1. KPt2Au3 in P6/mmm: DFT (r2SCAN) formation energy -0.10 eV per atom
2. defect chalcopyrite CdAl2Te4 in I-4: hybrid DFT (HSE06) theoretical band gap 2.53 eV
3. LuSbO₄ in P2/c: DFT (r2SCAN) density 8.03 g/cm³, energy above competing phases 18 meV/atom, cohesive energy 5.62 eV/atom
4. rutile vanadium dioxide: PBEsol+Gutzwiller mass enhancement by the Gutzwiller approximation 1.14, electronic heat capacity coefficient γ by the Gutzwiller approximation, per formula unit 9.3 mJ/(mol K²), root-mean-square local moment along one axis by the Gutzwiller approximation, on the most magnetic site 1.52 μB